Computed values

Task: estimate the PBEsol ΔSCF on r²SCAN+rVV10 geometries result for an Al atom (in C4H10AlO; bonded to O and C, and to 3 O of the surface) of reacted AlMe2(OiPr) (split into C4H10AlO (on Al and O) and CH3 (on Al)) on bare α-Al2O3 (0001) substrate (coverage 0.73 per nm²) (remark: not checked against measurements; other products may be lower).
Answer: core-level Al 2p3/2 binding-energy shift (relative to Al bonded to O and 2 C in gaseous AlMe2(OiPr)) 0.38 eV